DFT results

| Compound | Symmetry | Method | Maximum atomic magnetic moment μ$_{max}$ [μ_B] | Magnetization [T] | Magnetic energy difference ΔE = E$_{other}$ − E$_{FM}$ (lowest-energy other order) [meV per magnetic atom] |
|---|---|---|---|---|---|
| CaMn$_2$P$_4$Sr | Amm2, #38 | r2SCAN meta-GGA | 3.64 | 0.00 | -514 |